[DFT (r2SCAN)] amorphous indium gallium oxide with an atomic In:Ga ratio of 1:5, Ga atom (bonded to 5 O; 3.96 Å from the defect) at an O vacancy holding one H (charge -1; as H on metal; the missing O was bonded to 1 In and 2 Ga; nearest metals In at 1.9 Å, Ga at 2.0 Å, Ga at 2.8 Å, Ga at 3.5 Å and Ga at 3.6 Å) (remark: not checked against measurements; a learned potential made the glass; it may ionize in a larger cell; metals trap two of the electrons, and in HSE06 such forms are almost never as stable as charge +1; without the cell's charged background, about 0.2 eV higher per unit of positive charge; with the core hole its sign may differ): initial-state gallium 1s core-electron binding energy minus its mean value in the film without defects = -0.22 eV, Ga 1s binding energy shift in the initial-state approximation, relative to the same atom without the defect = -0.24 eV
[r2SCAN+rVV10] polar orthorhombic HfO2 (space group 29) with cation-site Tb at 12.5% and compensating O vacancies on 3.12% of the O sublattice, stress-free, one quasi-random Hf28Tb4O62 cell, lowest unconstrained path found for polarization reversal in 32 formula units (remark: not checked against measurements; its saddle is one of uniform reversal): polarization reversal barrier = 38.7 meV per formula unit